First-principles data

Compound, Case, Functional, Remark, Migration energy for three-dimensional diffusion [eV]
SrTiO3, "interstitial Cu (Cu_i) diffusion, tetragonal, q=+2, unpaired electrons: 1", RPA+ on r2SCAN's orbitals, this method missed its lab check, 1.87